DFT results

YPd$_2$Ga (P6$_3$/mmc), under an applied pressure of 9 GPa / r2SCAN / average volume per atom: 17 Å^3/atom
CaWO4 (P2/c) / HSE06+BSE / binding energy E$_b$ of the lowest-energy direct exciton: 1.381 eV / optical gap (lowest bright exciton): 4.280 eV / refractive index at 589 nm including excitonic effects: 2.120 [measured: CaWO4 (scheelite, I41/a): refractive index 1.918 (at 589 nm)]
Ba$_4$SbTe$_2$Cl (I4/mmm) / PET-MAD-S 1.6 (machine-learned potential) / formation energy from the elements: -2.1 eV atom⁻¹
Ti$_2$Cu$_4$Ni$_2$B (I4/mmm) / HSE06 / average volume per atom: 12 Å^3/atom
n = 2 Ruddlesden–Popper Sr$_3$Ti$_2$O$_7$ / PBEsol / formation energy from the elements: -3.2 eV atom⁻¹
ScCoPdIn (F$\bar{4}$3m) / r²SCAN+SOC / net magnetization: 0.3 μ_B/atom
AgAlTe$_2$ (P$\bar{4}$m2) / PBEsol / harmonic average of the effective mass of holes over crystal directions: 0.194 m₀ / Hill-averaged shear modulus G$_H$: 16.27 GPa / Young's modulus E in the Hill approximation: 44.10 GPa / elastic stiffness c11: 77.34 GPa / elastic stiffness c12: 29.43 GPa
Mg2Zn4S5Te (P3) / LDA / computed bandgap: 2.3 eV
HfSiC$_2$ (Pmc2$_1$), -2.4% (001) biaxial strain / PBEsol / average volume per atom: 12 Å^3/atom
BaMg$_2$H$_6$ (P4/mmm) / PET-OMAD-S (machine-learned potential) / lowest q = 0 optical phonon frequency ν$_{opt}$ (minus sign if imaginary): 160.2 cm^-1
KAlS$_2$ (C2) / r2SCAN / unit-cell edge length a: 12.13 angstrom / b-axis lattice constant: 7.031 angstrom / unit-cell parameter c: 5.827 angstrom / D$_{calc}$: 1.782 g/cm³ / average nearest-neighbor distance ⟨d$_{NN}$⟩: 2.473 angstrom / angle β between the conventional lattice vectors a and c: 102.5 degrees
TaWNb (Amm2) / r2SCAN / electron-phonon coupling parameter: 0.641 / average distance an electron travels between collisions at 300 K: 6.032 nm